Calculated properties

Compound & Theory & Ideal work of separation (W_sep) [J/m2] & Closest atomic contact across the interface [angstrom] & Interface dipole Δ [eV] \\
\hline
orthorhombic TlI (111)/rock-salt CdO (100) stack & r²SCAN+rVV10 & 0.517 & 2.67 & 0.519 \\